## CsVN2 (cesium vanadium nitride) in Fd-3m, +1% strain applied along the [110] axis
vdW-DF3-opt1 results
calculated VBM–CBM gap: 0.56 eV

## Cd3Mg2Te5 (cadmium magnesium telluride) in R3m
r2SCAN results
ΔEf: -0.76 eV atom⁻¹

## Pt5Au in Cmmm
PBEsol results
ΔEf: 0.04 eV atom⁻¹

## In3LaAs2 (indium lanthanum arsenide) in P-3m1
LDA results
DOS within ~0.2 eV of EF: 0.510 states/eV per atom